## orthorhombic Sc3Zn4Si4 (Immm), -3.6% [010] uniaxial strain
r²SCAN results
a: 4.047 angstrom
b-axis length: 6.312 angstrom
unit cell dimension c: 13.80 angstrom
mass density: 4.792 g/cm3
nearest-neighbor distance averaged over all atoms: 2.523 angstrom
d_min(Zn–first shell): 2.389 angstrom